NaLiNbO2 [P3m1]
functional: MACE-MPA-0 (machine-learned potential)
shear modulus (VRH average): 31.92 GPa
Young's modulus (Voigt–Reuss–Hill average): 84.35 GPa
elastic constant C11: 186.1 GPa
elastic constant C12: 69.16 GPa
elastic constant C13: 24.68 GPa
elastic constant C33: 126.1 GPa

PtPd2NiSi4 [Pm]
functional: MACE-MPA-0 (machine-learned potential)
shear modulus (VRH average): 65.40 GPa
Young's modulus (Voigt–Reuss–Hill average): 172.1 GPa
ν (Hill average): 0.315
longitudinal sound velocity vl (polycrystalline): 5.361 km/s
transverse acoustic velocity vT in polycrystalline form: 2.783 km/s
Debye characteristic temperature from elastic data: 382.7 K

V2SeS [P-6m2]
functional: MACE-MPA-0 (machine-learned potential)
remark: not the ground state; doubtful: it relaxed to a cell whose proportions differ from the given one's by over 8%
shear modulus (VRH average): 61.89 GPa
Young's modulus (Voigt–Reuss–Hill average): 149.4 GPa
elastic constant C11: 119.8 GPa
elastic constant C12: 34.97 GPa
elastic constant C13: 77.34 GPa
elastic constant C33: 214.3 GPa

Lu2Ru3Fe3Si4 [P2/m]
functional: PET-OMat-S (machine-learned potential)
shear modulus (VRH average): 86.65 GPa
Young's modulus (Voigt–Reuss–Hill average): 220.2 GPa